With DFT (r2SCAN), we obtain for YBO₃ [Pnma, No. 62] a principal component of the electric field gradient at the yttrium site of 9.89 ×10²¹ V/m², an yttrium electric field gradient (EFG) asymmetry parameter of 0.27, a principal component of the electric field gradient at the boron site of 2.78 ×10²¹ V/m², a boron electric field gradient (EFG) asymmetry parameter of 0.06, a magnitude of the B quadrupole coupling constant of 2.73 MHz and a highest NQR transition frequency for B of 1.37 MHz. With hybrid DFT (HSE06), we obtain for β-KFeSiO₄ a theoretical bandgap of 4.62 eV.